DFT results

* α-cristobalite SiO2(101) surface with 4.9 single silanol groups per nm², band of the Hf-Cl stretch of Cl bonded to Hf (the lower in wavenumber of 2 such; one mode per cell) at the reacting site after the step Ta-O-H* + HfCl4 → Ta-O-HfCl3* + HCl (earlier: TaCl5 binds at O-H and loses Cl as HCl, then H2O replaces the grafted group's Cl with OH, releasing HCl (four times)), 1.6 nm² supercell: r2SCAN+rVV10 (remark: not checked against measurements; the product may have lower forms; less sure, as it couples to atoms that were held) infrared intensity I_⊥ (per cell, field perpendicular to the surface plane) 0.0 km/mol